First-principles data

With PBE+D3(BJ), we obtain for TaSeS (space group #156) (remark: doubtful: the cell and its end members may not have kept one structure) an energy of mixing from TaSe2 and TaS2 in the P-3m1 structure of 3.382 meV/atom.